Calculated properties

When the Mg<sub>Hf</sub>-V<sub>O</sub> complex in hafnium zirconate [No. 7] (on the O sublattice with 2 Hf and 1 Zr neighbours, average bond length 2.11 Å, total magnetization 1 μB for q = -1 and 0 μB for q = -2, in a metastable structure at q = -2) is calculated with DFT (r2SCAN) (remark: such values missed their lab check), the energy released on relaxing charge state -1 from the equilibrium geometry of charge state -2 to its own is 0.86 eV, the Huang–Rhys S of the final charge state -1 after a vertical transition at the geometry of charge state -2 is 22, the accepting-mode phonon energy ħΩ for charge state -1, along the -1/-2 configuration coordinate is 30 meV, the energy released on relaxing charge state -2 from the equilibrium geometry of charge state -1 to its own is 0.72 eV, the Huang–Rhys S of the final charge state -2 after a vertical transition at the geometry of charge state -1 is 19 and the accepting-mode phonon energy ħΩ for charge state -2, along the -1/-2 configuration coordinate is 28 meV.
We ran DFT (r2SCAN) on As<sub>O</sub> in monoclinic zirconium oxide (oxygen site having 3 zirconium neighbours, mean distance 2.09 Å, excess of spin-up over spin-down worth 1 μB at charge 0 and 0 μB at charge -1) (remark: it has rearranged away from the named sites; one charge is never the lowest (negative U); such values missed their lab check) and found that its energy released on relaxing charge state 0 from the equilibrium geometry of charge state -1 to its own is 0.83 eV, its Huang–Rhys S of the final charge state 0 after a vertical transition at the geometry of charge state -1 is 20, its accepting-mode phonon energy ħΩ for charge state 0, along the 0/-1 configuration coordinate is 32 meV, its energy released on relaxing charge state -1 from the equilibrium geometry of charge state 0 to its own is 0.83 eV, its Huang–Rhys S of the final charge state -1 after a vertical transition at the geometry of charge state 0 is 20 and its accepting-mode phonon energy ħΩ for charge state -1, along the 0/-1 configuration coordinate is 34 meV.
We ran DFT (r2SCAN) on the B<sub>C</sub>-V<sub>C</sub> complex in 4H-carborundum (C_k–C_k site pair, M(q = 0) = 1 μ_B, M(q = -1) = 0 μ_B) (remark: such values missed their lab check) and found that its energy released on relaxing charge state 0 from the equilibrium geometry of charge state -1 to its own is 0.65 eV, its Huang–Rhys S of the final charge state 0 after a vertical transition at the geometry of charge state -1 is 16, its accepting-mode phonon energy ħΩ for charge state 0, along the 0/-1 configuration coordinate is 37 meV, its energy released on relaxing charge state -1 from the equilibrium geometry of charge state 0 to its own is 0.65 eV, its Huang–Rhys S of the final charge state -1 after a vertical transition at the geometry of charge state 0 is 15 and its accepting-mode phonon energy ħΩ for charge state -1, along the 0/-1 configuration coordinate is 40 meV.
When Sn on Hf's site next to Ta on Hf's site in monoclinic HfO2 [P21/c] (net spin 1 μB at charge -2 and 2 μB at charge -3) is calculated with DD-r²SCAN (remark: the pair isn't bound at some charges; such values missed their lab check), the energy released on relaxing charge state -2 from the equilibrium geometry of charge state -3 to its own is 0.89 eV, the Huang–Rhys S of the final charge state -2 after a vertical transition at the geometry of charge state -3 is 17, the accepting-mode phonon energy ħΩ for charge state -2, along the -2/-3 configuration coordinate is 43 meV, the energy released on relaxing charge state -3 from the equilibrium geometry of charge state -2 to its own is 0.82 eV, the Huang–Rhys S of the final charge state -3 after a vertical transition at the geometry of charge state -2 is 16 and the accepting-mode phonon energy ħΩ for charge state -3, along the -2/-3 configuration coordinate is 41 meV.
When N on O's site next to a vacancy of O in beta-Ga2O3 [C2/m] (on the O site with 3 Ga neighbours at a mean 1.91 Å and the O site with 4 Ga neighbours at a mean 2.01 Å, net spin 0 μB at charge +1 and 1 μB at charge 0, in a metastable form at charge +1) is calculated with DD-r²SCAN (remark: one charge is never the lowest (negative U); such values missed their lab check), the energy released on relaxing charge state +1 from the equilibrium geometry of charge state 0 to its own is 1.94 eV.
We ran DFT (r2SCAN) on C<sub>B</sub> in cubic boron nitride (total spin moment of 0 μB in the +1 charge state and 1 μB in the 0 charge state) (remark: one charge is never the lowest (negative U); such values missed their lab check) and found that its energy released on relaxing charge state +1 from the equilibrium geometry of charge state 0 to its own is 1.92 eV, its Huang–Rhys S of the final charge state +1 after a vertical transition at the geometry of charge state 0 is 18, its accepting-mode phonon energy ħΩ for charge state +1, along the +1/0 configuration coordinate is 104 meV, its accepting-mode phonon energy ħΩ for charge state 0, along the +1/0 configuration coordinate is 80 meV and its emission linewidth at 0 K for hole capture by the 0 charge state is 0.76 eV.
We ran HISS on interstitial Rh in zinc-blende GaAs [F-43m] (net spin 2 μB at charge +1 and 1 μB at charge 0) (remark: such values missed their lab check) and found that its energy released on relaxing charge state +1 from the equilibrium geometry of charge state 0 to its own is 0.22 eV, its Huang–Rhys S of the final charge state +1 after a vertical transition at the geometry of charge state 0 is 16, its accepting-mode phonon energy ħΩ for charge state +1, along the +1/0 configuration coordinate is 13 meV, its energy released on relaxing charge state 0 from the equilibrium geometry of charge state +1 to its own is 0.15 eV, its Huang–Rhys S of the final charge state 0 after a vertical transition at the geometry of charge state +1 is 13 and its accepting-mode phonon energy ħΩ for charge state 0, along the +1/0 configuration coordinate is 11 meV.
We ran hybrid DFT (HSE06) on the S<sub>Si</sub>-S<sub>Si</sub> complex in diamond cubic elemental silicon [No. 227] (total spin moment of 0 μB in the +2 charge state and 1 μB in the +1 charge state) (remark: such values missed their lab check) and found that its energy released on relaxing charge state +2 from the equilibrium geometry of charge state +1 to its own is 0.02 eV, its Huang–Rhys S of the final charge state +2 after a vertical transition at the geometry of charge state +1 is 0.85, its accepting-mode phonon energy ħΩ for charge state +2, along the +2/+1 configuration coordinate is 25 meV, its energy released on relaxing charge state +1 from the equilibrium geometry of charge state +2 to its own is 0.02 eV, its Huang–Rhys S of the final charge state +1 after a vertical transition at the geometry of charge state +2 is 0.82 and its accepting-mode phonon energy ħΩ for charge state +1, along the +2/+1 configuration coordinate is 24 meV.
When N<sub>i</sub> in cubic indium sesquioxide (total spin moment of 0 μB in the +3 charge state and 1 μB in the +2 charge state) is calculated with DFT (r2SCAN) (remark: a lower electronic state was found; such values missed their lab check), the energy released on relaxing charge state +3 from the equilibrium geometry of charge state +2 to its own is 1.08 eV.
When Cr on Al's site in wurtzite AlN [P63mc] (net spin 1 μB at charge +2 and 2 μB at charge +1) is calculated with DFT (r2SCAN) (remark: such values missed their lab check), the energy released on relaxing charge state +2 from the equilibrium geometry of charge state +1 to its own is 0.61 eV, the Huang–Rhys S of the final charge state +2 after a vertical transition at the geometry of charge state +1 is 6.8, the accepting-mode phonon energy ħΩ for charge state +2, along the +2/+1 configuration coordinate is 81 meV, the energy released on relaxing charge state +1 from the equilibrium geometry of charge state +2 to its own is 0.66 eV, the Huang–Rhys S of the final charge state +1 after a vertical transition at the geometry of charge state +2 is 7.4 and the accepting-mode phonon energy ħΩ for charge state +1, along the +2/+1 configuration coordinate is 82 meV.
We ran HISS on V<sub>Ge</sub> in α-quartz germanium oxide [No. 152] (net magnetization 0 μB (q = 0), 1 μB (q = -1), metastable geometry for q = -1) (remark: one charge is never the lowest (negative U); from an extrapolated curve; such values missed their lab check) and found that its energy released on relaxing charge state -1 from the equilibrium geometry of charge state 0 to its own is 1.87 eV and its Huang–Rhys S of the final charge state -1 after a vertical transition at the geometry of charge state 0 is 90.
When the Ti<sub>Si</sub>-V<sub>N</sub> complex in β-trisilicon tetranitride (N site with Si coordination number 3 and average bond distance 1.73 Å, supercell moment 0 μB for charge +3, 1 μB for charge +2, metastable atomic arrangement for charge +2) is calculated with DFT (r2SCAN) (remark: it has rearranged away from the named sites; one charge is never the lowest (negative U); such values missed their lab check), the energy released on relaxing charge state +3 from the equilibrium geometry of charge state +2 to its own is 0.66 eV, the Huang–Rhys S of the final charge state +3 after a vertical transition at the geometry of charge state +2 is 13, the accepting-mode phonon energy ħΩ for charge state +3, along the +3/+2 configuration coordinate is 39 meV, the energy released on relaxing charge state +2 from the equilibrium geometry of charge state +3 to its own is 0.64 eV, the Huang–Rhys S of the final charge state +2 after a vertical transition at the geometry of charge state +3 is 13 and the accepting-mode phonon energy ħΩ for charge state +2, along the +3/+2 configuration coordinate is 38 meV.
When the Al<sub>Ga</sub>-O<sub>i</sub> complex in indium gallium zinc oxide [No. 10] (ordered cations, spin moment of 1 μB in the -1 charge state and 0 μB in the -2 charge state, with the -2 state in a metastable geometry) is calculated with HISS (remark: one charge is never the lowest (negative U); the pair isn't bound at some charges; such values missed their lab check), the energy released on relaxing charge state -1 from the equilibrium geometry of charge state -2 to its own is 1.58 eV and the energy released on relaxing charge state -2 from the equilibrium geometry of charge state -1 to its own is 2.11 eV.
When Co<sub>Ti</sub> in anatase (titania) (net magnetization 3 μB (q = +2), 2 μB (q = +1), metastable geometry for q = +2) is calculated with hybrid DFT (HSE06) (remark: the same atoms are lower as another defect; from an extrapolated curve; such values missed their lab check), the energy released on relaxing charge state +2 from the equilibrium geometry of charge state +1 to its own is 0.97 eV and the Huang–Rhys S of the final charge state +2 after a vertical transition at the geometry of charge state +1 is 23.
We ran HISS on Sb<sub>B</sub> in cubic boron monoarsenide [No. 216] (total spin moment of 1 μB in the +1 charge state and 0 μB in the 0 charge state) (remark: such values missed their lab check) and found that its energy released on relaxing charge state +1 from the equilibrium geometry of charge state 0 to its own is 0.30 eV, its Huang–Rhys S of the final charge state +1 after a vertical transition at the geometry of charge state 0 is 28, its accepting-mode phonon energy ħΩ for charge state +1, along the +1/0 configuration coordinate is 11 meV, its energy released on relaxing charge state 0 from the equilibrium geometry of charge state +1 to its own is 0.18 eV, its Huang–Rhys S of the final charge state 0 after a vertical transition at the geometry of charge state +1 is 13 and its accepting-mode phonon energy ħΩ for charge state 0, along the +1/0 configuration coordinate is 14 meV.
When N<sub>O</sub> in alpha-aluminium oxide [No. 167] (total spin moment of 0 μB in the +3 charge state and 1 μB in the +2 charge state) is calculated with DFT (r2SCAN) (remark: it has rearranged away from the named sites; one charge would lose its carrier to a band; from an extrapolated curve; such values missed their lab check), the energy released on relaxing charge state +3 from the equilibrium geometry of charge state +2 to its own is 1.63 eV and the Huang–Rhys S of the final charge state +3 after a vertical transition at the geometry of charge state +2 is 20.